Simulation summary

## Si on Ga's site with added H near the interface of pseudomorphic Al0.25Ga0.75N on GaN(0001), 3.6 Å into the GaN from interface 1, the Ga face, (0001), of GaN against Al0.25Ga0.75N
r²SCAN results
remark: one site in one model; not checked against measurements
binding energy (positive if bound) relative to a free H atom (Fermi level at the CBM of GaN): 0.92 eV

## N on Si's site with added H near the interface of SiO2 on Si0.75Ge0.25(001) strained to Si, 2.4 Å into the Si0.75Ge0.25 from interface 1
r²SCAN results
remark: one site in one model; includes a wider rearrangement of the stack; not checked against measurements
binding energy (positive if bound) relative to a free H atom (charge +1 before and after): 2.48 eV
binding energy (positive if bound) relative to a free H atom (charge 0 before and after): 2.58 eV
binding energy (positive if bound) relative to a free H atom (charge -1 before and after): 2.47 eV
binding energy (positive if bound) relative to a free H atom (Fermi level at the VBM of Si0.75Ge0.25): 2.58 eV
binding energy (positive if bound) relative to a free H atom (Fermi level at mid-gap of Si0.75Ge0.25): 2.58 eV
binding energy (positive if bound) relative to a free H atom (Fermi level at the CBM of Si0.75Ge0.25): 2.47 eV

## substitutional N on an O site with added H near the amorphous HfO₂/amorphous In₂O₃ interface, 0.6 Å from interface 1 on the amorphous In₂O₃ side
r²SCAN results
remark: one site in one model; not checked against measurements
binding energy (positive if bound) relative to a free H atom (charge 0 before and after): 4.53 eV

## Si-site P complexed with H in the vicinity of the Si(001)–HfO₂ interface, 0.4 Å beneath the top (001) surface of Si in contact with HfO₂, interface 1
r²SCAN results
remark: one site in one model; includes a wider rearrangement of the stack; the passivant doesn't stay bonded at the defect; not checked against measurements
binding energy (positive if bound) relative to a free H atom (charge +1 before and after): 0.99 eV
binding energy (positive if bound) relative to a free H atom (Fermi level at the VBM of Si): 1.84 eV

## O vacancy with added H near the amorphous HfO₂/amorphous Al₂O₃ interface, 5.0 Å from interface 1 on the amorphous Al₂O₃ side
HISS results
remark: one site in one model; the defect moves or rebonds away from this site; an unsure charge correction; a lower structure may be missing; the passivant doesn't stay bonded at the defect; includes a wider rearrangement of the stack; its depth differs with its charge; not checked against measurements
binding energy (positive if bound) relative to a free H atom (Fermi level at the VBM of amorphous HfO2): 5.88 eV
binding energy (positive if bound) relative to a free H atom (Fermi level at mid-gap of amorphous HfO2): 2.70 eV

## Si-site Au complexed with H in the vicinity of the Si(001)–Si₄O₅N₂ interface, 3.4 Å from interface 1 on the Si side
HSE results
remark: one site in one model; not checked against measurements
binding energy (positive if bound) relative to a free H atom (charge +1 before and after): 2.37 eV
binding energy (positive if bound) relative to a free H atom (charge 0 before and after): 2.46 eV
binding energy (positive if bound) relative to a free H atom (charge -1 before and after): 2.25 eV
binding energy (positive if bound) relative to a free H atom (charge -2 before and after): 2.29 eV
binding energy (positive if bound) relative to a free H atom (Fermi level at the VBM of Si): 2.37 eV
binding energy (positive if bound) relative to a free H atom (Fermi level at mid-gap of Si): 2.41 eV

## substitutional C on an O site with added H near the amorphous SiO₂/amorphous InGaZnO₄ interface, 1.7 Å from interface 1 on the amorphous InGaZnO₄ side
HSE results
remark: one site in one model; includes a wider rearrangement of the stack; the passivant doesn't stay bonded at the defect; not checked against measurements
binding energy (positive if bound) relative to a free H atom (charge +3 before and after): 3.37 eV

## an O dangling bond (backed by three Hf) with added H near the interface of amorphous HfO2 on monolayer WS2, 1.9 Å into the amorphous HfO2 from interface 1
HISS results
remark: one site in one model; a lower structure may be missing; not checked against measurements
binding energy (positive if bound) relative to a free H atom (charge 0 before and after): 5.16 eV
binding energy (positive if bound) relative to a free H atom (Fermi level at the VBM of monolayer WS2): 4.67 eV
binding energy (positive if bound) relative to a free H atom (Fermi level at mid-gap of monolayer WS2): 3.59 eV
binding energy (positive if bound) relative to a free H atom (Fermi level at the CBM of monolayer WS2): 2.52 eV